Computed values

[DFT (LDA)] BaTiAsPO8 (P3): hole mass (harmonic mean over directions) = 2.732 m_e, energy of mixing from BaTiAs2O8 and BaTiP2O8 in the P-3 structure = 4.415 meV/atom
[DFT-r2SCAN] Na9TaV2Te12 (P3m1): hole mass (harmonic mean over directions) = 0.412 m_e